crystal, space group, system, method, calculated minimum direct band gap [eV], measured
TaNbSe5, P2/m, -, LDA, 0.342, -
KCuO, I4/mmm, -, mBJ, 2.096, -
InGa3Sb4, P-43m, -, mBJ, 0.278, "Ga0.75In0.25Sb (alloy, F-43m): band gap = 0.5 eV (polycrystal, 300 K, electrical and optical)"
HfTiO4 (hafnium titanate), C2/m, under biaxial strain of +1.2% in the (001) plane, PBEsol, 2.957, -
CsH2AsO4 (cesium dihydrogen arsenate), P21, -, HSE06@PBE, 5.780, -
antifluorite rubidium sulfide, -, external pressure of 3 GPa, PBEsol, 2.883, -
PbS, Fm-3m, on the lattice of PbSe, HSE06, 1.165, "unstrained PbS (rocksalt, Fm-3m): smallest direct gap = 0.41 eV (300 K, direct)"
SnHfO4, Cmmm, -, GW (G0W0@PBE), 3.979, -
zinc-blende gallium phosphide, F-43m, -, HSEsol, 2.800, "smallest direct gap = 2.78 eV (zincblende, 300 K, at zone centre)"
NaLiCu2Se2, Immm, -, r2SCAN, 1.216, -
KLaHfTiO6, Pmm2, under biaxial strain of +2.4% in the (100) plane, r2SCANh, 4.110, -
Sn4AsF4Cl, Cm, -, HSE06, 1.093, -